DFT results

MoTa₃N₂ (P3m1), +3% biaxial strain in the (0001) plane by HISS+SOC → calculated band-gap energy 0.0 eV
triiron aluminide (Fe₃Al) (Fm3̄m), -1% biaxial strain in the (111) plane by WC → calculated band-gap energy 0.0 eV [measured: unstrained Fe3Al (Fm-3m): band gap 0 eV (metallic, no gap)]
Sc₃GeN₂ (P6₃/mmc), at 6 GPa by DFT-HSE06 → calculated band-gap energy 0.0 eV
Cu₂Cs₃Cl₃IBr (I4̄m2) by DFT-PBEsol → calculated band-gap energy 0.6 eV
PtCo3Ni (R3m) by DFT (LDA) → calculated band-gap energy 0.0 eV
Al₂InCo (Cmcm) by HSE03 → calculated band-gap energy 0.0 eV
Ba3Hf2S7 (I4/mmm), +1.2% shear strain between [110] and [001] by B3LYP → calculated band-gap energy 1.9 eV
Ag₂CoSb₈ (P1̄), on the lattice of CoNi2Sb8 by DFT-HSE06 → calculated band-gap energy 0.0 eV
Al₂Zn₅Ca₂ (P4/mmm) by DFT-HSE06 → calculated band-gap energy 0.0 eV
C₁₀H₆Br₆N₂O₂ (P1̄) by GW (G₀W₀@r2SCAN) → calculated band-gap energy 4.0 eV
Al₅Ni₃PtCo (P4mm), P4mm order with 9% unlike pairs by PBEsol+DMFT → calculated band-gap energy 0.0 eV
Ag₂SiTe₃ (Imm2) by PBEsol+D3(BJ) → calculated band-gap energy 0.0 eV